Calculated properties

Ru(CH2CHCHCH2)(CO)* dissociation into Ru(CH2CHCHCH2)* and CO* on Ru(0001) / RPBE//rev-vdW-DF2 / forward activation barrier from the adsorbed reactant 0.30 eV
a-WO3 surface (4.1 OH nm⁻²) representing the native oxide of tungsten, reaction C2H5O* → C2H4O + H* at a full inhibitor layer of ethanol (bound by EtOH + OH* → C2H5O* + H2O; 3.4 per nm²), surface cell area 1.46 nm² / transition-state theory on r2SCAN+rVV10 (remark: this method missed its lab check on layers' densities and losses; may be too low, as electrons probably enter the slab's coarsely sampled conduction band; one patch of a glass that a learned potential made; the loss may only thin the layer; with estimated vibrations) / log₁₀ of the net reaction rate per surface site (s⁻¹) at 150 °C, side reactions ignored -18.4 / log₁₀ of the net reaction rate per surface site (s⁻¹) at 250 °C, side reactions ignored -11.6 / log₁₀ of the net reaction rate per surface site (s⁻¹) at 350 °C, side reactions ignored -7.1 / log₁₀ of the net reaction rate per surface site (s⁻¹) at 450 °C, side reactions ignored -3.9
gaseous Ag(PF3)⁻, anion of: (trifluorophosphine)silver / ωB97M-V//ωB97X-D3(BJ) / ground-state 2S + 1 value 1
O_ad on NiSi2(111) (Si termination), weakest-bound of 3 O_ads per cell (5.9 nm⁻²), lowest-energy site, the rest coadsorbed / rev-vdW-DF2 (remark: the layer reconstructs the surface, and other reconstructions may be lower; metastable, as a structure with a displaced host atom lies lower) / lowest of the three vibrational frequencies of O (host atoms fixed) 242 cm-1 / middle of the three vibrational frequencies of O (host atoms fixed) 518 cm-1 / O vib. freq. (fixed host, max. of 3 modes) 601 cm-1
LiGe (space group No. 88), DFT-r2SCAN optimised crystal structure / LAK + Boltzmann transport with a constant mean free path (remark: the same calculation in r2SCAN missed its lab check; its Fermi surface is small, so slight doping could change this greatly; a component's sign depends on the scattering that is assumed) / ordinary RH (B ∥ a, B → 0, 295 K) -132 ×10⁻¹⁰ m³/C / ordinary Hall coefficient R0 in the low-field limit (T = 295 K, H ∥ c, negative for electrons) -179 ×10⁻¹⁰ m³/C / ordinary Hall effect (OHE) coefficient averaged over orientations at 295 K (weak field, negative for electrons) -148 ×10⁻¹⁰ m³/C
aqueous oxidation of the Ge-Ge bond of Ge(GeH3)(SiH3)(OH)-GeH3 (a cluster model of SiGe) by HO2⁻, one-step oxidation pathway at c_etchant = 1 M, model with 3 additional explicit H₂O / ωB97M-V/SMD//B3LYP-D4 (remark: this method missed its lab check; ωB97M-V's barriers for Ge and SiGe are far above those from measured etch rates) / Gibbs energy of activation at 25 °C taken as the largest increase from the reactants or any preceding minimum 82.3 kJ/mol / per-bond log10 TST rate (rate in s⁻¹) for 1 M etchant at T = 25 °C -1.6 / base-10 logarithm of the second-order rate constant per bond in L/(mol·s) from the Eyring equation at 25 °C and infinite dilution -1.6
an isolated pair of neutral Ar and Ge atoms, lowest electronic state found, head-on collision, by centre-of-mass energy / scalar-relativistic r2SCAN (remark: not checked against measurements) / internuclear separation at closest approach for E = 1000 eV 0.518 Å / internuclear separation at closest approach for E = 3000 eV 0.3449 Å
cyclo[CH(CH2CH3)CH2CH2CH2CH2] surface species on rhodium (211) / detailed balance with unit sticking on r2SCAN+rVV10//rev-vdW-DF2 (remark: the same calculation in rev-vdW-DF2 missed its lab check on binding energies; the slab's lower magnetic state isn't used) / base-10 logarithm of the desorption rate constant in s⁻¹ at 200 °C 3.7 / base-10 logarithm of the desorption rate constant in s⁻¹ at 300 °C 6.0 / base-10 logarithm of the desorption rate constant in s⁻¹ at 400 °C 7.6
tantalum phosphide (TaP) (space group No. 109), free-standing 0.66 nm thick (100) film, number of atomic layers: 4, T: 300 K, transport axis: [001] / RPBE on rescaled r2SCAN geometries (remark: not checked against measurements) / ballistic electrical conductance per unit width with a rigid -0.2 eV shift of the Fermi level 1.64 G₀/nm / ballistic electrical conductance per unit width with a rigid -0.1 eV shift of the Fermi level 1.22 G₀/nm / ballistic electrical conductance per unit width with a rigid +0.1 eV shift of the Fermi level 2.28 G₀/nm / ballistic electrical conductance per unit width with a rigid +0.2 eV shift of the Fermi level 3.12 G₀/nm
amorphous Ta2O5 surface with an OH density of 4.7 nm⁻², reaction O-H* + MoOF4 → O-MoF4(OH)*, surface cell area 1.27 nm² / rev-vdW-DF2//r2SCAN+rVV10 (remark: r2SCAN+rVV10 missed its lab check on barriers; a lower path may exist; a proton moves first, over the path's highest saddle; one patch of a glass that a learned potential made; the slab has a lower form) / transition-state energy of a proton's move on adsorption (relative to the separated reactants) -0.95 eV
two-atom system of uncharged Ga and Zr in free space, zero of energy at infinitely separated atoms, lowest electronic state obtained / scalar-relativistic CCSD(T) (remark: not checked against measurements) / interaction energy ΔE_int at 0.9 Å 217.5 eV / interaction energy ΔE_int at 1 Å 140.6 eV / interaction energy ΔE_int at 1.1 Å 92.02 eV / interaction energy ΔE_int at 1.2 Å 60.56 eV / interaction energy ΔE_int at 1.3 Å 40.01 eV / interaction energy ΔE_int at 1.4 Å 26.54 eV
C4H6O6(aq) ⇌ H⁺(aq) + C4H5O6⁻(aq), ligand, in any protonation state: L-tartrate / LC-ωPBE-D3(BJ)/SMD//B3LYP-D4 with no outer waters and a literature proton hydration energy (remark: the same calculation in ωB97M-V/SMD missed its lab check; the method's mean absolute error on like measurements is 3.8 log units) / negative base-10 logarithm of the acid dissociation constant at 25 °C 4.3
gas-phase dissociation Ni(CO)2(CNMe) → Ni(CO)(CNMe) + CO, CNMe: methyl isocyanide / ωB97M-V//ωB97X-D3(BJ) (remark: not checked against measurements) / bond strength (BDE, 0 K) 1.23 eV
Cl⁻ + BCl(NH2)⁺ ion-pair channel of gas-phase BCl2(NH2) under electron impact / B2GP-PLYP-D3(BJ)//ωB97X-D3(BJ) (remark: not checked against measurements) / minimum energy thermochemically required for the reaction at 0 K 8.40 eV
O vacancy with 2 neighboring O replaced by 2 N, near the a-Al2O3/a-InGaZnO4 interface, in the amorphous Al2O3, 5.1 Å away from interface 1 / HSE06 (remark: one site in one model; shallow levels aren't counted; the defect moves or rebonds away from this site; includes a wider rearrangement of the stack) / most stable defect charge state with the Fermi energy at the amorphous InGaZnO4 valence-band edge 4 e / stable defect charge for the Fermi level at the bottom of the conduction band of amorphous InGaZnO4 0.00 e
the reaction SiF4* → SiF3* + F* on Mo(321) precovered with 16.2 Si per nm², 1.11 nm² cell / rev-vdW-DF2 / breaking Si-F bond distance at the TS 1.76 Å / TS imaginary mode frequency with a frozen slab (absolute value) 167 cm-1 / net Bader charge of the adsorbate at the transition state -0.49 e / ZPE correction to Ea,fwd -0.04 eV